## wolframite-type MgO4W(100) (P2/c)
r²SCAN+rVV10 results
surface energy: 1.61 J/m2

## magnesium cadmium zinc selenide Mg2CdZn2Se5 (I-4m2), (001) slab
r²SCAN+rVV10 results
surface energy: 0.63 J/m2

## lanthanum nickel oxide La9Ni5O19 (Fmm2), (001) slab
DFT-r2SCAN results
surface energy: 0.93 J/m2

## PbSb4Te7 (P-3m1), (10-12) surface
r²SCAN+rVV10 results
surface energy: 0.43 J/m2

## thorium nickel silicide ThNi5Si3 (Cmcm), (130) slab, no spin
DFT-r2SCAN results
surface energy: 1.91 J/m2

## GeLi2O4Zn(10-2) (Pc)
r²SCAN+rVV10 results
surface energy: 1.29 J/m2

## intermetallic Ta3W(112) (Immm)
DFT-r2SCAN results
surface energy: 2.81 J/m2

## schafarzikite-type NiO4Sb2(110)
DFT-r2SCAN results
surface energy: 0.35 J/m2

## intermetallic Ta4Ir(100) (I4/m)
DFT-r2SCAN results
surface energy: 2.91 J/m2

## Ag8NiS8Sn3Te4(010) (Cm)
r²SCAN+rVV10 results
surface energy: 0.43 J/m2

## Ca2NiIrO6 (P21/c), (10-1) surface
DFT-r2SCAN results
remark: may be polar
surface energy: 1.37 J/m2

## A15 Mo3Pt(321)
DFT-r2SCAN results
surface energy: 2.89 J/m2

## T′-CuLa2O4(103)
DFT-r2SCAN results
remark: may be polar
surface energy: 1.04 J/m2

## magnesium niobium nitride Mg2NbN3 (C2/c), (13-3) slab
DFT-r2SCAN results
surface energy: 1.17 J/m2

## Ag3Ge4La12NaS28(10-12) (P3)
DFT-r2SCAN results
remark: perhaps lowered by a distortion
surface energy: 0.70 J/m2

## copper nickel tantalum oxide CuNi7Ta16O48 (P-1), (100) slab
r²SCAN+U results
remark: may be polar
surface energy: 1.46 J/m2

## samarium zirconium oxide Sm2Zr2O7 (Fd-3m), (331) slab
DFT-r2SCAN results
surface energy: 1.28 J/m2

## CdInAsTe (R3m), (01-12) surface
r²SCAN+rVV10 results
surface energy: 0.64 J/m2

## cubic perovskite SrCoO3 (Pm-3m), (210) surface
DFT-r2SCAN results
surface energy: 0.98 J/m2

## ordered Hf0.25Zr0.75O2(102) (P-1)
DFT-r2SCAN results
surface energy: 1.48 J/m2

## Ag16B8Ga8OS31(101) (P1)
DFT-r2SCAN results
surface energy: 0.31 J/m2

## intermetallic ScMg2(001) (Cmcm)
DFT-r2SCAN results
surface energy: 0.93 J/m2

## chalcopyrite GeP2Zn(116) (I-42d)
DFT-r2SCAN results
surface energy: 0.97 J/m2

## zirconium indium nitride Zr3InN (Cmcm), (130) slab
DFT-r2SCAN results
surface energy: 1.67 J/m2

## barium silver telluride BaAg2Te2 (Pnma), (012) slab
DFT-r2SCAN results
surface energy: 0.43 J/m2

## intermetallic Cu4Al(111) (P213)
DFT-r2SCAN results
surface energy: 1.66 J/m2

## hafnium cadmium nitride Hf4Cd2N (Fd-3m), (210) slab
r²SCAN+rVV10 results
surface energy: 1.92 J/m2

## cadmium zinc manganese selenide Cd3Zn12MnSe16 (I-43m), (211) slab
DFT-r2SCAN results
surface energy: 0.61 J/m2

## zirconium nitride Zr5N6 (C2/m), (10-1) slab
DFT-r2SCAN results
surface energy: 1.32 J/m2

## Cd4TeSe3 (I-42m), (110) surface
DFT-r2SCAN results
surface energy: 0.33 J/m2

## AlLuO3 perovskite(100)
DFT-r2SCAN results
surface energy: 1.76 J/m2

## manganese iron boride MnFe2B4 (Immm), (110) slab
DFT-r2SCAN results
surface energy: 2.05 J/m2